DFT results

Task: estimate the optB86b-vdW result for rutile NiF2 in P42/mnm (+1.6% biaxial strain in the (001) plane).
Answer: magnetization M 0.00 μB per atom

Task: estimate the r2SCAN+rVV10 result for SrFe2HfO6 in P4/mmm.
Answer: magnetization M 0.72 μB per atom

Task: estimate the PBE+D3(BJ) result for ReSe4W in P-6m2, hexagonal (external pressure of 3 GPa).
Answer: magnetization M 0.00 μB per atom

Task: estimate the PBEsol result for Co$_{2}$Fe in P-6m2 (pressure: 4 GPa) (remark: doubtful: a reported test of magnetic order or of stability may not show what is said of it).
Answer: magnetization M 0.57 μB per atom